First-principles data

Compound; System; Functional; Remark; Segregation energy from the film's middle (negative if favorable) [eV per Sm]
a free-standing (-111) film of 6 cation layers cut from monoclinic (P21/c) Hf0.5Zr0.5O2; Hf and Zr in alternate planes, bare, doped with 2 Sm for Hf and 1 O vacancy per 44 Å² cell, dopants in the second cation layer; PBEsol on r2SCAN+rVV10 geometries; "the same calculation in r2SCAN+rVV10 missed its lab check; includes a move of the O vacancy to the surface"; -0.499